When B hopping along O-Si⁴⁺-O in amorphous SiO2 with an oxygen vacancy (around 102: Si-O-Si 141° and 162°) is calculated with hybrid DFT (HSE06), the energy change in the hop is -0.447 eV and the migration barrier is 2.17 eV.